- product complex (PC) for the ligand exchange ZnCl2(g) + AlI3(g) → ZnClI(g) + AlClI2(g), singlet state: r2SCAN-D4//ωB97X-D3(BJ) (remark: not checked against measurements) relative enthalpy at 298 K (vs. separated reactants) -155.1 kJ mol⁻¹
- intermediate minimum on the potential energy surface for the gas-phase ligand exchange HfI4 + Al(CH3)2Cl → HfClI3 + Al(CH3)2I, singlet spin state, old bonds retained alongside the new: r2SCAN-D4//ωB97X-D3(BJ) (remark: not checked against measurements) relative enthalpy at 298 K (vs. separated reactants) -65.4 kJ mol⁻¹
- reactant complex of the gas-phase ligand exchange Cu(Me-amd) + SiH2Cl2 → CuCl + SiH2ClN(C(CH3)(NCH3))(CH3), singlet; Me-amd: N,N'-dimethylacetamidinate: PW6B95-D3(BJ)//ωB97X-D3(BJ) (remark: not checked against measurements) relative enthalpy at 298 K (vs. separated reactants) -84.0 kJ mol⁻¹
- the product complex of the gas-phase ligand exchange Cu(acac)2 + AlH(CH3)2 → CuH(acac) + Al(acac)(CH3)2, doublet; acac: acetylacetonate: PW6B95-D3(BJ)//ωB97X-D3(BJ) (remark: not checked against measurements) relative enthalpy at 298 K (vs. separated reactants) -167.9 kJ mol⁻¹
- product complex for the gas-phase abstraction reaction TiCl4 + CH3 → TiCl3 + CH3Cl, doublet spin state: PBE0-D3(BJ)//ωB97X-D3(BJ) (remark: not checked against measurements) relative enthalpy at 298 K (vs. separated reactants) -38.6 kJ mol⁻¹
- product complex (PC) for the ligand exchange AlH(CH3)2(g) + Al(C2H5)3(g) → AlH(C2H5)(CH3)(g) + Al(C2H5)2(CH3)(g), singlet state: ωB97M-V//ωB97X-D3(BJ) (remark: not checked against measurements) relative enthalpy at 298 K (vs. separated reactants) -115.0 kJ mol⁻¹
- the product complex of the gas-phase ligand exchange Co(CH2CHCH2)(CO)3 + SiH2Cl2 → CoCl(CO)3 + SiH2ClCH2CHCH2, singlet: r2SCAN-D4//ωB97X-D3(BJ) (remark: not checked against measurements) relative enthalpy at 298 K (vs. separated reactants) 40.8 kJ mol⁻¹
- reactant complex of the gas-phase oxidative addition Ir(MeCp) + HI → IrH(MeCp)I, S = 1: PBE0-D3(BJ)//ωB97X-D3(BJ) (remark: not checked against measurements; strong spin-orbit coupling is left out) relative enthalpy at 298 K (vs. separated reactants) -127.3 kJ mol⁻¹
- prereaction complex for the ligand exchange MoF5(g) + Al(CH3)2Cl(g) → MoClF4(g) + Al(CH3)2F(g), doublet spin state: ωB97M-V//ωB97X-D3(BJ) (ωB97X-V for some structures) (remark: not checked against measurements) relative enthalpy at 298 K (vs. separated reactants) -121.8 kJ mol⁻¹
- the reactant complex of the gas-phase reaction HfCp2Cl2 + HOSiH2OSiH2OH → Hf(OSiH2OSiH2OH)CpCl2 + CpH, singlet; path: direct proton transfer from the second OH; second reactant: a molecular model of a pair of neighbouring silanols; surface modeled: silica: r2SCAN-D4//ωB97X-D3(BJ) (remark: not checked against measurements) relative enthalpy at 298 K (vs. separated reactants) -45.6 kJ mol⁻¹
- product complex for the gas-phase abstraction reaction MoCl5 + SiH3 → MoCl4 + SiH3Cl, S = 1: r2SCAN-D4//ωB97X-D3(BJ) (remark: not checked against measurements) relative enthalpy at 298 K (vs. separated reactants) -255.3 kJ mol⁻¹
- gas-phase adduct of AlF3 with SiHCl3 preceding the silylation step that forms Al(SiCl3)F2 and HF, singlet state: PBE0-D3(BJ)//ωB97X-D3(BJ) (remark: not checked against measurements) relative enthalpy at 298 K (vs. separated reactants) -48.6 kJ mol⁻¹
- HfI4···C6H5OH reactant complex on the gas-phase pathway to Hf(OC6H5)I3 + HI, singlet; second reactant: a molecular model of a phenolic hydroxyl; surface modeled: an oxidised carbon mask, or a resist: ωB97M-V//ωB97X-D3(BJ) (remark: not checked against measurements) relative enthalpy at 298 K (vs. separated reactants) -57.1 kJ mol⁻¹
- reactant complex of the gas-phase reaction Si(CH3)3(NHSi(CH3)3) + Si(OH)2(OSiH3)2 → Si(CH3)3(OSi(OH)(OSiH3)2) + Si(CH3)3(NH2), singlet; second reactant: a molecular model of a geminal silanol; surface modeled: silica: ωB97M-V//ωB97X-D3(BJ) (remark: not checked against measurements) relative enthalpy at 298 K (vs. separated reactants) -40.7 kJ mol⁻¹
- reactant complex of the gas-phase protolysis Ni(tmeda)Cl2 + HCOOH → Ni(tmeda)(HCOO)Cl + HCl, triplet; tmeda: tetramethylethylenediamine: ωB97M-V//ωB97X-D3(BJ) (remark: not checked against measurements) relative enthalpy at 298 K (vs. separated reactants) -64.6 kJ mol⁻¹
- reactant complex of the gas-phase reaction Hf(CH3)2Cp2 + Si(O)(OSiH3)3 → Hf(CH2)(CH3)Cp2 + Si(OH)(OSiH3)3, doublet; second reactant: a molecular model of a non-bridging oxygen, which is an Si-O radical; surface modeled: silica: ωB97M-V//ωB97X-D3(BJ) (remark: not checked against measurements) relative enthalpy at 298 K (vs. separated reactants) -36.1 kJ mol⁻¹
- the product complex of the gas-phase reaction Si(CH3)3(N(CH3)2) + Si(NH2)(OSiH3)3 → Si(CH3)3(NHSi(OSiH3)3) + HN(CH3)2, singlet; second reactant: a molecular model of an amino group on oxide; surface modeled: silicon oxynitride: r2SCAN-D4//ωB97X-D3(BJ) (remark: not checked against measurements) relative enthalpy at 298 K (vs. separated reactants) -53.6 kJ mol⁻¹
- the reactant complex of the gas-phase reaction MoH2Cp2 + SiH3OSiOSiH3 → MoH(SiH(OSiH3)2)Cp2, singlet; second reactant: a molecular model of a twofold Si, which is a silylene; surface modeled: silica: PW6B95-D3(BJ)//ωB97X-D3(BJ) (remark: not checked against measurements) relative enthalpy at 298 K (vs. separated reactants) -49.4 kJ mol⁻¹
- the reactant complex of the gas-phase abstraction Al(C2H5)3 + OH → Al(C2H4)(C2H5)2 + H2O, doublet: PBE0-D3(BJ)//ωB97X-D3(BJ) (remark: not checked against measurements) relative enthalpy at 298 K (vs. separated reactants) -256.7 kJ mol⁻¹
- product complex of the gas-phase ligand exchange HfCl4 + Al(N(CH3)2)3 → Hf(N(CH3)2)Cl3 + Al(N(CH3)2)2Cl, singlet state: PBE0-D3(BJ)//ωB97X-D3(BJ) (remark: not checked against measurements) relative enthalpy at 298 K (vs. separated reactants) -194.0 kJ mol⁻¹
- reactant complex of the gas-phase protolysis Rh(acac)3 + CH3OH → Rh(CH3O)(acac)2 + Hacac, singlet; Hacac: acetylacetone (enol), acac: acetylacetonate: ωB97M-V//ωB97X-D3(BJ) (remark: not checked against measurements) relative enthalpy at 298 K (vs. separated reactants) -37.8 kJ mol⁻¹
- the product complex of the gas-phase ligand exchange TaCl5 + Al(CH3)3 → Ta(CH3)Cl4 + Al(CH3)2Cl, singlet: PBE0-D3(BJ)//ωB97X-D3(BJ) (remark: not checked against measurements) relative enthalpy at 298 K (vs. separated reactants) -119.3 kJ mol⁻¹
- reactant complex of the gas-phase reaction Al(CH3CH(CH3)O)(CH3)2 + SiH3NHSiH3 → Al(N(SiH3)2)(CH3)2 + CH3CH(CH3)OH, singlet; second reactant: a molecular model of an imide bridge; surface modeled: silicon nitride: PBE0-D3(BJ)//ωB97X-D3(BJ) (remark: not checked against measurements) relative enthalpy at 298 K (vs. separated reactants) -72.9 kJ mol⁻¹
- reactant complex of the gas-phase oxygen transfer Co(CO)2(NO) + N2O → CoO(CO)2(NO) + N2, singlet state: ωB97M-V//ωB97X-D3(BJ) (remark: not checked against measurements; spin-contaminated) relative enthalpy at 298 K (vs. separated reactants) -39.4 kJ mol⁻¹
- Si(OCH3)3(CHCH2CH3)···Si(OH)(OSiH3)3 product complex formed from Si(OCH3)3(CH2CH2CH3) and Si(O)(OSiH3)3 in the gas phase, doublet; second reactant: a molecular model of a non-bridging oxygen, which is an Si-O radical; surface modeled: silica: PBE0-D3(BJ)//ωB97X-D3(BJ) (remark: not checked against measurements) relative enthalpy at 298 K (vs. separated reactants) -152.7 kJ mol⁻¹
- reactant complex of the gas-phase protolysis MoO2Cl2 + (CH3)3CNH2 → MoO2((CH3)3CNH)Cl + HCl, singlet state: PBE0-D3(BJ)//ωB97X-D3(BJ) (remark: not checked against measurements) relative enthalpy at 298 K (vs. separated reactants) -83.6 kJ mol⁻¹
- gas-phase adduct of CoCl2 with HCl preceding oxidative addition to form CoHCl3, S = 3/2: r2SCAN-D4//ωB97X-D3(BJ) (remark: not checked against measurements) relative enthalpy at 298 K (vs. separated reactants) -35.0 kJ mol⁻¹
- pre-reaction complex of the gas-phase protolysis PtCl2(CO)2 + N2H4 → Pt(NH2NH)Cl(CO)2 + HCl, singlet state: PBE0-D3(BJ)//ωB97X-D3(BJ) (remark: not checked against measurements) relative enthalpy at 298 K (vs. separated reactants) -28.2 kJ mol⁻¹
- product complex of the gas-phase protolysis IrCp(CO)2 + CH3OH → Ir(CH3O)(CO)2 + CpH, singlet state: PW6B95-D3(BJ)//ωB97X-D3(BJ) (remark: not checked against measurements) relative enthalpy at 298 K (vs. separated reactants) 65.5 kJ mol⁻¹
- prereaction complex for the ligand exchange AlCl3(g) + SiH(CH3)3(g) → AlHCl2(g) + SiCl(CH3)3(g), singlet state: ωB97M-V//ωB97X-D3(BJ) (remark: not checked against measurements) relative enthalpy at 298 K (vs. separated reactants) -58.1 kJ mol⁻¹
- the product complex of the gas-phase protolysis Ni(CH2CHCH2)Cp + CH3OH → Ni(CH3O)Cp + CH3CHCH2, singlet: ωB97M-V//ωB97X-D3(BJ) (remark: not checked against measurements) relative enthalpy at 298 K (vs. separated reactants) -3.3 kJ mol⁻¹
- an intermediate of the gas-phase ligand exchange TiCpCl3 + Al(CH3)3 → Ti(CH3)CpCl2 + Al(CH3)2Cl, singlet, with both the old and the new bonds: ωB97M-V//ωB97X-D3(BJ) (remark: not checked against measurements) relative enthalpy at 298 K (vs. separated reactants) -4.1 kJ mol⁻¹